[DFT-r2SCAN] RuSi31 (I-43m, cubic): density = 2.51 g/cm³, energy above competing phases = 84 meV/atom, cohesive energy = 4.69 eV/atom
[DFT-r2SCAN] Mo23Rh4Al3 (P4/mmm, tetragonal): energy above competing phases = 53 meV/atom, states at Fermi level = 0.59 per eV per atom
[DFT-PBEsol] Sc2RuSi2 (P4/mbm, tetragonal): density = 5.09 g/cm³, energy above competing phases = 25 meV/atom, states at Fermi level = 0.49 per eV per atom
[DFT-r2SCAN] Hf5Be2C4 (P6_3/mmc, hexagonal): bulk modulus = 205 GPa
[r²SCAN+rVV10] PdAlGe2Ir2Te3 (P21/c): energy of formation = -0.42 eV per atom
[DFT-r2SCAN] Ta4N5 (I4/m, tetragonal): shear modulus = 182 GPa, Young's modulus = 458 GPa
[DFT-HSE06] MgRh2Sn2 (P-3m1): energy of formation = -0.68 eV per atom
[DFT-r2SCAN] Zn3Si5C2N6 (I-43m): density = 4.49 g/cm³, energy above competing phases = 108 meV/atom, cohesive energy = 5.24 eV/atom
[DFT-HSE06] Hf3PdPtAuAl2Sb (P3m1, trigonal): calculated least direct gap = 0.65 eV, calculated band gap with spin-orbit coupling = 0.55 eV
[r²SCAN+rVV10] Cu2Ga3 (P4/mmm, tetragonal): density = 7.86 g/cm³, cohesive energy = 3.52 eV/atom, states at Fermi level = 0.272 per eV per atom
[DFT-r2SCAN] Nb2OsB2 (P4/mnc, tetragonal): density = 11.06 g/cm³, energy above competing phases = 24 meV/atom, cohesive energy = 7.34 eV/atom, states at Fermi level = 0.45 per eV per atom
[DFT-HSE06] NaNbTe2 (P6_3/mmc, hexagonal): calculated least direct gap = 1.15 eV, calculated band gap with spin-orbit coupling = 0.73 eV
[r²SCAN+rVV10, against HSE06's band edges] LiCd2Zn2AlS6 (P1, triclinic), P-on-S substitution: defect's deepest level, from the nearer band edge = 1.19 eV, defect's acceptor level, above the valence-band top = 1.19 eV, defect's classical barrier to capture = 1.91 eV, peak energy of the acceptor's emission = 1.79 eV
[DFT-HSE06] ScHf4N5 (R-3m): calculated band gap = 0.00 eV
[DFT-r2SCAN] Ni4Rh (I4/m, tetragonal), H interstitial defect: change of the cell's net moment with one H atom added = -0.59 μB, net moment lost on adding one H atom = 0.59 μB
[DFT-r2SCAN] Ca2HfZrO6(001) surface (P2_1/c, monoclinic), against: GaAs (remark: from the mean of two faces 1.4 eV apart; about 1.2 eV more on a face of like energy): semilocal ionisation energy = 5.66 eV, semilocal electron affinity = 0.86 eV
[DFT-r2SCAN] CsTi24N27 (P-31m, trigonal): net moment = 0.00 μB per atom
[a search for surface states (r²SCAN)] CuAlSeS (I2_12_12_1, orthorhombic) (remark: may differ on a face or cut of like energy): calculated part of the gap that surface states fill = 0.00 eV, calculated reach of filled surface states into the gap = 0.00 eV, calculated reach of empty surface states into the gap = 0.00 eV
[r²SCAN+rVV10] Mg2Sn2AsP3 (C2): density = 3.71 g/cm³, energy above competing phases = 2 meV/atom, cohesive energy = 3.44 eV/atom
[DFT-r2SCAN] BeZnP4(001) surface (P4_3, tetragonal): surface energy = 0.71 J/m²
[a hydrogen-like model (on r²SCAN's band mass)] ZnGeN2 (Pca2_1, orthorhombic), Te-on-N substitution (remark: a hydrogen-like estimate): defect's deepest level by HSE06, from the nearer band edge = 0.03 eV, Te's donor level below the conduction-band bottom, by HSE06 = 0.03 eV
[DFT-r2SCAN] ScW2B4(015) surface (Immm, orthorhombic): surface energy = 2.83 J/m²
[r²SCAN+rVV10] BiCdO2Cl (I4mm, tetragonal): energy of formation = -1.36 eV per atom
[DFT-r2SCAN] Hf2NbCo3 (R-3m, rhombohedral): mean energy of a set of vacancies = 2.08 eV
[DFT-r2SCAN] HoIrSn (P-62m): density = 12.70 g/cm³, energy above competing phases = -79 meV/atom, states at Fermi level = 0.62 per eV per atom
[DFT-HSE06] Hf3Sn2O8 (Pc, monoclinic): calculated band gap = 3.14 eV
[DFT-PBEsol] WPt (P2/m), (001) surface: surface energy = 1.55 J/m²
[optB88-vdW] InSnTe3 (P2_1/m, monoclinic): energy of formation = -0.24 eV per atom
[r²SCAN+rVV10] Mg3VS4 (P-3m1, trigonal): density = 3.06 g/cm³, energy above competing phases = 36 meV/atom, cohesive energy = 4.41 eV/atom
[r²SCANh] SrGe(PO4)2 (C2/m, monoclinic): net moment = 0.00 μB per atom
[r²SCAN+U] V3O5 (P-1, triclinic): calculated least direct gap = 0.59 eV [observed: V3O5 (monoclinic, low-temperature, P2/c): optical gap 0.62 eV (below the 430 K transition, optical data)]
[the study of a defect (r²SCAN+rVV10, against HSE06's band edges)] CuHgAlTe3 (C222_1, orthorhombic), H interstitial defect: defect's formation energy in mid-gap, under the growth that favours it = 1.54 eV